Calculations on the point defect Au_{Ag} (next to 4 Ag, 5 Co and 3 Cu) in Cu3Ag2Co2 (Cm, monoclinic) (1 in 10) with r2SCAN yield a density of states within about 0.4 eV of the Fermi level of 0.519 states/eV per atom, a spin polarisation near the Fermi level of -50.59 %, a net spin moment of the cell of 18.44 μB and a largest spin moment on one atom of 1.985 μB.